Calculated properties

hexagonal tantalum(0001) surface (P63/mmc) (9.3 Å film) was studied in MS0, where its work function Φ equals 3.26 eV. As measured, Ta (phase not stated) has a work function of 4.1 eV (clean surface).
tetragonal RhLaPF(100) surface (P4/nmm) (7.8 Å film) was studied in PBEsol, where its work function Φ equals 3.60 eV.
Within r2SCAN, the (100) surface of SrRuIrGa2 (I-4m2) (6.4 Å film) is found to have a work function Φ of 3.93 eV.
Within HSEsol, trigonal Ga2Ir2LaSr(11-20) surface (P-3m1) (6.4 Å film) is found to have a work function Φ of 3.36 eV.
Within HSE06, rhombohedral YLaS2(11-20) surface (R-3m) (5.9 Å film) is found to have a work function Φ of 2.24 eV.
Within r2SCAN, a slab cut parallel to the (11-20) plane of aluminum diboride (about 8 Å thick) is found to have a work function Φ of 4.95 eV.
Within PBEsol, cubic BiAu(110) surface (Fm-3m) (6.2 Å film) (remark: doubtful: the k-mesh, or the interpolation on it, may be too coarse) is found to have a work function Φ of 4.39 eV.
Within LDA, tetragonal Ni3Ta2(100) surface (P4/nmm) (9.4 Å film) is found to have a work function Φ of 4.50 eV.